LAK on r²SCAN geometries run on InAlP2 (P-4m2) with Si on 3.12% of the In sites (3.4×10²⁰ cm⁻³), ordered alloy, periodic array of neutral dopants, at the undoped r2SCAN lattice, no spin-orbit coupling (remark: not checked against measurements; the sampled k-points may miss some valleys) finished: Fermi level above the conduction band edge (undoped host with as many electrons in jellium) = 0.171 eV
TASK on r²SCAN geometries run on InN (P63mc) with Se on 1.39% of the N sites (4.5×10²⁰ cm⁻³), periodic array of neutral dopants, at the undoped r2SCAN lattice, no spin-orbit coupling (remark: not checked against measurements) finished: Fermi level above the conduction band edge (undoped host with as many electrons in rigid bands) = 1.173 eV, density of states at the Fermi level (undoped host with as many electrons in rigid bands) = 9.7e+20 per eV per cm³
LAK on r²SCAN geometries run on crystalline GaSb (F-43m) containing 6.25 Sn_Ga impurities per hundred Ga sites (1.1×10²¹ cm⁻³), periodic doping, neutral charge state, lattice vectors held at pristine r2SCAN+rVV10 values, SOC off (remark: not checked against measurements; the sampled k-points may miss some valleys) finished: Fermi level above the conduction band edge = 0.531 eV
LAK on r²SCAN geometries run on heavily doped BP (F-43m) with 1.56% substitution of P by Se ([Se] = 6.7×10²⁰ cm⁻³), neutral dopants on a regular lattice, r2SCAN cell of the dopant-free crystal, SOC off (remark: not checked against measurements) finished: Fermi level above the conduction band edge (undoped host with as many electrons in rigid bands) = 0.188 eV, density of states at the Fermi level (undoped host with as many electrons in rigid bands) = 5.4e+21 per eV per cm³
TASK on r²SCAN geometries run on heavily doped CdTe (F-43m) with 3.12% substitution of Te by Br ([Br] = 4.5×10²⁰ cm⁻³), periodic doping, neutral charge state, lattice vectors held at pristine r2SCAN+rVV10 values, SOC off (remark: not checked against measurements; the Fermi level is uncertain; the sampled k-points may miss some valleys) finished: Fermi level above the conduction band edge = 0.856 eV
r2SCAN run on Zn2SnO4 (P4122) with Sb on 25% of the Sn sites (3.1×10²¹ cm⁻³), periodic array of neutral dopants, at the undoped r2SCAN lattice, no spin-orbit coupling (remark: not checked against measurements) finished: Fermi level above the conduction band edge (undoped host with as many electrons in rigid bands) = 1.912 eV, density of states at the Fermi level (undoped host with as many electrons in rigid bands) = 3.6e+21 per eV per cm³
HSE06 on r²SCAN geometries run on germanium-doped c-BN (F-43m) (Ge on 6.25% of B sites, 5.3×10²¹ Ge atoms per cm³), neutral dopants on a regular lattice, r2SCAN cell of the dopant-free crystal, SOC off (remark: not checked against measurements) finished: Fermi level above the conduction band edge (undoped host with as many electrons in jellium) = 1.209 eV
r2SCAN run on Zn2SnO4 (P4122) doped with Ce on 3.12% of the Zn sites (7.7×10²⁰ cm⁻³), ordered array of neutral impurities, 4 nearest-neighbor O, pure host's r2SCAN lattice, spin-orbit coupling neglected (remark: not checked against measurements; the relaxation didn't fully converge) finished: Fermi level above the conduction band edge (undoped host with as many electrons in rigid bands) = 0.966 eV, density of states at the Fermi level (undoped host with as many electrons in rigid bands) = 1.5e+21 per eV per cm³
HSE06 on r²SCAN geometries run on P-substituted InGaZnO4 (R3m, 11.1% of the Zn sublattice, 1.4×10²¹ cm⁻³), crystalline, separate Ga and Zn layers, periodic dopants (q = 0, site sym. m), undoped r2SCAN cell, w/o SOC (remark: not checked against measurements; the host is distorted throughout the cell; another form is close in energy, and other methods may prefer it) finished: Fermi level above the conduction band edge (undoped host with as many electrons in jellium) = 1.374 eV
r2SCAN run on cubic ZnS (F-43m) doped with I on 3.12% of the S sites (8.0×10²⁰ cm⁻³), neutral dopants on a regular lattice, r2SCAN cell of the dopant-free crystal, SOC off (remark: not checked against measurements; the sampled k-points may miss some valleys) finished: Fermi level above the conduction band edge (undoped host with as many electrons in jellium) = 1.013 eV
HSE06 on r²SCAN geometries run on InAlP2 (P-4m2) with Si on 6.25% of the In sites (6.8×10²⁰ cm⁻³), ordered alloy, periodic array of neutral dopants, at the undoped r2SCAN lattice, no spin-orbit coupling (remark: not checked against measurements) finished: Fermi level above the conduction band edge (undoped host with as many electrons in rigid bands) = 0.297 eV, density of states at the Fermi level (undoped host with as many electrons in rigid bands) = 4.6e+21 per eV per cm³
LAK on r²SCAN geometries run on H-doped InGaZnO4 (R3m, 1% of O sites, 4.9×10²⁰ cm⁻³), Ga and Zn on distinct layers, neutral supercell dopants, site coordinated by 1 Ga + 3 Zn, host r2SCAN lattice constants, SOC neglected (remark: not checked against measurements) finished: Fermi level above the conduction band edge (undoped host with as many electrons in rigid bands) = 0.762 eV, density of states at the Fermi level (undoped host with as many electrons in rigid bands) = 1.2e+21 per eV per cm³
HSE06 on r²SCAN+rVV10 geometries run on 2H-MoSe2 (P63/mmc) with Re on 4.17% of the Mo sites (6.7×10²⁰ cm⁻³), bulk layered crystal, periodic array of neutral dopants, at the undoped r2SCAN+rVV10 lattice, no spin-orbit coupling (remark: not checked against measurements; the sampled k-points may miss some valleys) finished: Fermi level above the conduction band edge (undoped host with as many electrons in jellium) = 0.145 eV
TASK on r²SCAN geometries run on Br-doped In2O3 (Ia-3, 4.17% of O sites substituted, 1.9×10²¹ cm⁻³), neutral dopants on a regular lattice, r2SCAN cell of the dopant-free crystal, SOC off (remark: not checked against measurements) finished: Fermi level above the conduction band edge (undoped host with as many electrons in rigid bands) = 1.593 eV, density of states at the Fermi level (undoped host with as many electrons in rigid bands) = 2.4e+21 per eV per cm³
r²SCAN on r²SCAN+rVV10 geometries run on 2H-MoTe2 (P63/mmc) substitutionally doped with iodine to 2.6×10²⁰ cm⁻³ (1% of the tellurium sites), bulk layered compound, periodic impurities in the neutral charge state, lattice vectors from r2SCAN+rVV10 before doping, SOC off (remark: not checked against measurements) finished: Fermi level above the conduction band edge (undoped host with as many electrons in rigid bands) = 0.079 eV, density of states at the Fermi level (undoped host with as many electrons in rigid bands) = 5.1e+21 per eV per cm³
LAK on r²SCAN geometries run on tantalum-doped TiO2 in the anatase (I41/amd) structure (Ta on 3.12% of Ti sites, 9.1×10²⁰ Ta atoms per cm³), neutral dopants on a regular lattice, r2SCAN cell of the dopant-free crystal, SOC off (remark: not checked against measurements) finished: Fermi level above the conduction band edge (undoped host with as many electrons in rigid bands) = 0.308 eV, density of states at the Fermi level (undoped host with as many electrons in rigid bands) = 5.4e+21 per eV per cm³